adsorbed GeH₂ on alpha-cristobalite SiO₂(101), 4.9 single SiOH/nm², coverage 0.61 per nm², intact; HSE06-D3//r2SCAN+rVV10 (remark: the same calculation in r2SCAN+rVV10 missed its lab check; at best metastable, as a reacted form is lower in r2SCAN+rVV10); adsorption energy, defined as E(adsorbate/surface) − E(surface) − E(free adsorbate): -1.00 eV